First-principles data

bare W(110) surface, bis(tert-butylimido)bis(dimethylamido)molybdenum adsorbed on a full inhibitor layer of aniline (bound by aniline → C6H6N* + ½ H2; 2.0 per nm²), less one molecule per cell,, lateral cell area: 1.48 nm²
functional: r²SCAN+rVV10
minimum interatomic distance between Mo of the adsorbed molecule and W of the substrate surface: 3.13 angstrom
minimum interatomic distance between N of the adsorbed molecule and W of the substrate surface: 2.24 angstrom
height of the precursor's Mo relative to the undisturbed layer's topmost non-H atom: 0.7 angstrom
net QTAIM (Bader) charge of the adsorbed species: -0.54 e